When Sr2Mg2Zn [C2/c] is calculated with r2SCAN meta-GGA, the average QTAIM charge of Sr is 1.19 e, the average QTAIM charge of Mg is 0.04 e and the average QTAIM charge of Zn is -2.44 e.
When Si1 Sn1 Te3 [P-31m] is calculated with r2SCAN+rVV10, the E_f is -0.19 eV/atom.
We ran r2SCAN meta-GGA on potassium dimolybdate [C2/m] and found that its magnitude of C_Q(Mo) is 2.10 MHz and its highest Mo NQR frequency is 0.622 MHz.
We ran HSE06 hybrid DFT on Cu1 Ge2 Nd2 O8 [Cm] (remark: 4f levels left out) and found that its computed direct band gap is 4.08 eV.
When LiCuIn2S4 [I-4] is calculated with r2SCAN meta-GGA, the n-type DOS effective mass is 0.20 m_e, the CB effective density of states at room temperature is 2.3e+18 cm^-3, the energy distance from the lowest conduction band to the next is 1.54 eV, the hole effective mass is 1.5 m_e, the m_dh* is 4.2 m_e and the valence band effective density of states N_v at room temperature is 2.1e+20 cm^-3.
We ran r2SCAN meta-GGA on As1 C1 Ti2 [R3m] and found that its elastic constant C11 is 218 GPa, its elastic constant C12 is 152 GPa, its elastic constant C13 is 136 GPa, its elastic constant C33 is 294 GPa, its elastic constant C44 is 125 GPa and its elastic constant C14 is 2.2 GPa.
We ran r2SCAN meta-GGA on As2 Pd7 Sc1 [I4/mmm] and found that its V/N is 16.3 Å^3/atom.
When Ca2RuAuN [P4/mmm] is calculated with r2SCAN meta-GGA, the electronic density of states at the Fermi level N(E_F) is 0.36 per eV per atom.
We ran r2SCAN+rVV10 on Pb1 S6 Ta1 U1 [P-31c] and found that its U-site μ_spin magnitude (incl. SOC) is 1.08 Bohr magnetons.
We ran r2SCAN+U+rVV10 on Cl6 K1 Tl2 V1 [R-3] and found that its EFG tensor eigenvalue V_zz for K is 1.61 ×10²¹ V/m², its EFG asymmetry parameter η at the K site is 0.00, its magnitude of C_Q(K) is 2.35 MHz, its highest K NQR frequency is 1.18 MHz, its EFG tensor eigenvalue V_zz for Tl is 2.60 ×10²¹ V/m² and its EFG asymmetry parameter η at the Tl site is 0.00.
We ran r2SCAN meta-GGA on Co1 W1 [P6_3/mmc] and found that its real part of the dielectric function at 633 nm is 3.2 and its ε″(633 nm) is 30.
We ran r2SCAN+rVV10 on Br8 K1 Li1 Np2 [P-1] and found that its CBM effective mass is 27.00 m_e.
When perovskite PbRuO3 [Pnma] is calculated with r2SCAN meta-GGA, the resistivity–mean free path product along the worst axis is 27.1 ×10⁻¹⁶ Ω m² and the degree of spin polarization of the current is -100 %.
When potassium thiotellurite [P2_1/c] is calculated with r2SCAN + spin-orbit coupling, the r2SCAN gap with SOC is 2.57 eV.
When ScZr2Cu2 [P4/mbm] is calculated with r2SCAN meta-GGA, the G is 31.8 GPa, the tensile modulus is 86.8 GPa, the ν is 0.37, the density is 6.31 g/cc, the bulk modulus (K) is 109 GPa and the A^U is 0.67.
When Sr3Fe2GeO9 [P-3m1] is calculated with r2SCAN+U, the O 2p electron count per atom (filled states) is 5.1 and the barycentre of the filled part of the O 2p band referenced to the Fermi energy is -2.39 eV.